First-principles data

formula & functional & remark & result \\
\hline
Rh/Rh(111), single adatom at a B-type step with alternating Rh and Sb edge atoms & transition-state theory on r²SCAN+rVV10 with PBEsol's prefactor & this method missed its lab check on barriers; the adatom is metastable, as it's lower once it enters or rearranges the surface; the slab's magnetism may be an artefact; the added element's arrangement is assumed & k_terrace per path for hopping (T = 25 °C) 8.1e+08 s⁻¹; k_terrace per path for hopping (T = 100 °C) 3.9e+09 s⁻¹; k_terrace per path for hopping (T = 250 °C) 2.4e+10 s⁻¹; k_terrace per path for hopping (T = 400 °C) 6.5e+10 s⁻¹ \\
Cu/Cu(111), single adatom at a B-type step with alternating Cu and Si edge atoms & transition-state theory on RPBE with r²SCAN+rVV10's prefactor & the same calculation in r2SCAN+rVV10 missed its lab check on barriers; the added element's arrangement is assumed; only a scale, as the barrier is under 3 kT & k_terrace per path for hopping (T = 250 °C) 2e+11 s⁻¹; k_terrace per path for hopping (T = 400 °C) 3.4e+11 s⁻¹ \\